According to r²SCAN, a (110) slab of tetragonal Co2Pt3 (I4/mmm, No. 139) (3.8 Å slab) (remark: doubtful: it includes the strain energy of another functional's geometry) has a surface energy per unit area of 2.20 J m-2. According to PBEsol, a (10-11) slab of Fe7Ta6 μ phase (12.3 Å slab) has a surface energy per unit area of 3.44 J m-2. According to vdW-DF3-opt2, the (110) surface of W5Mo3 (P4/mmm) (11.1 Å film) (remark: doubtful: it includes the strain energy of another functional's geometry) has a surface energy per unit area of 3.45 J m-2. According to PBEsol+U, a (001) slab of monoclinic CrGe2LiO6 (C2/c, No. 15) (10.2 Å slab) (remark: doubtful: it includes the strain energy of another functional's geometry) has a surface energy per unit area of 1.16 J m-2. According to HSE06, a (110) slab of tetragonal Pt4RhV5 (P4/mmm, No. 123) (3.8 Å slab) (remark: doubtful: it includes the strain energy of another functional's geometry) has a surface energy per unit area of 2.69 J m-2. At the PET-MAD-S 1.6 (machine-learned potential) level, a (100) slab of orthorhombic Ge2Pd2Pt (Cmc21, No. 36) (5.7 Å slab) shows a surface energy per unit area of 1.27 J m-2. At the LDA level, the (010) surface of Bi2InS4Cl (C2/m) (3.9 Å film) (remark: doubtful: it includes the strain energy of another functional's geometry) shows a surface energy per unit area of 0.43 J m-2. According to SG4, a (001) slab of monoclinic potassium dichloroiodate (C2/c, No. 15) (4.3 Å slab) has a surface energy per unit area of 0.05 J m-2.